Calculations on interstitial Al in 3R-MoS2 [R3m] with HSE06 yield a minimum Al–S interatomic distance in charge state +3 of 2.38 Å. Calculations on the reaction O-[C4H12NSi]* + Ru(EtCp)2 → O-Ru(EtCp)* + [C4H12NSi]EtCp (Ru(EtCp)2 = bis(ethylcyclopentadienyl)ruthenium) at a full inhibitor layer of bis(dimethylamino)dimethylsilane (bound by SiMe2(NMe2)2 + H* → SiC4H12N* + C2H7N; 3.1 per nm²), less one molecule per cell, on amorphous Ta₂O₅ with 4.7 OH/nm² (supercell area 1.27 nm², p_gas = 10 Pa) with transition-state theory on optB88-vdW//r²SCAN+rVV10 (remark: not checked against measurements; from a constrained structure, not a true saddle; one patch of a glass that a learned potential made; the slab has a lower form; with estimated vibrations) yield a log10 k_fwd (k_fwd in s⁻¹, adsorbed reactant) at 250 °C of -34.8.